{"formula": "α-cristobalite SiO2(101) surface with 4.9 single silanol groups per nm²", "case": "band of the Si-O stretch of OH bonded to Si (mixed with the bend of OH bonded to Si; motion of the slab's own bonds; 5 modes per cell) at the reacting site before the step O-H* + Ir(EtCp)(cod) → O-Ir(cod)* + EtCpH (cod = 1,5-cyclooctadiene), 1.6 nm² cell", "xc": "DFT (PBEsol)", "mean length of the stretching bonds [Å]": 1.641}
{"formula": "InGaZnO4 (amorphous)", "case": "one Ne atom, at one cell's lowest site, centred 2.53 Å from the nearest atom of the undisturbed glass, closest contact Ne to O 2.62 Å", "xc": "PBE0-D3(BJ) on r2SCAN+rVV10 geometries", "remark": "not checked against measurements; a learned potential made the glass", "solution energy (from the free gas, negative if bound) [eV]": 0.18}
{"formula": "hydroxyl-covered β-Ga2O3(010) slab with 5.8 terminal and 5.8 bridging OH per nm² of surface", "case": "surface Ga atom (bonded to 4 O, and to O of the adsorbate; 1.9 Å below the adsorbate-free surface's top heavy atom) beside the adsorbed product of the step OH* + EtOH → OEt* + H2O, coverage 0.73 per nm²", "xc": "HSE06 ΔSCF on r2SCAN+rVV10 geometries", "remark": "its lab check passed, but had no case like this; the product may have lower forms", "core-level Ga 2p3/2 binding-energy shift (relative to the substrate's own line) [eV]": 0.08}
{"formula": "O2 adsorbate on Ru(10-15) predosed with 1.2 dmpd per square nanometre", "case": "1.69 nm² cell, dmpd: 2,4-dimethylpentadienyl", "xc": "rev-vdW-DF2", "remark": "this method missed its lab check on clean surfaces; an adsorbed state may be short-lived; it may split as it lands", "adsorption energy (negative if bound) [eV]": -2.89}